First-principles data

Compound, Case, Functional, Remark, Result
amorphous SiO2 with 4.1 OH per nm², "reaction O-H* + Ir(MeCp)(chd) → O-Ir(chd)* + MeCpH (Ir(MeCp)(chd) = (1,3-cyclohexadiene)(methylcyclopentadienyl)iridium), 1.45 nm² cell", optB88-vdW//r²SCAN+rVV10, r2SCAN+rVV10 missed its lab check on barriers; a lower path may exist; one patch of a glass that a learned potential made; the slab has a lower form, activation barrier from the adsorbed state 1.67 eV; energy of the transition state with respect to the separated reactants 0.37 eV
amorphous HfO2 with 6.7 OH per nm², "tris(cyclopentadienyl)lanthanum adsorbed, 1.19 nm² cell, gas at 10 Pa", transition-state theory on rev-vdW-DF2//r²SCAN+rVV10, not checked against measurements; one patch of a glass that a learned potential made, "log10(equilibrium coverage) of the molecularly adsorbed species at 250 °C, as a fraction of sites and with reactions neglected -2.9"